PBE gives Mg3Zn3S4Se2 (No. 146) (1/1 SL) a conduction-band effective mass of 0.17 m0.
PBEsol gives PbHgSe2 (No. 156) a conduction-band effective mass of 0.12 m0.
PBEsol predicts that SnPbSTe (Pm) (1 + 1 superlattice) has a conduction-band effective mass of 0.41 m0.
PBEsol gives AlBN2 (No. 156) a conduction-band effective mass of 0.49 m0.
r2SCAN gives SnGeSi2O8 (No. 6) (1/1 SL) a conduction-band effective mass of 0.36 m0.
r2SCAN predicts that ScGaAlBP4 (P1) (2 + 2 superlattice) has a conduction-band effective mass of 0.41 m0.
LDA predicts that Mo2TeSSe2 (No. 160) (1/1 SL) has a conduction-band effective mass of 0.69 m0.
MS2 gives In2AlGaP2As2 (No. 6) (1/1 SL) a conduction-band effective mass of 0.07 m0.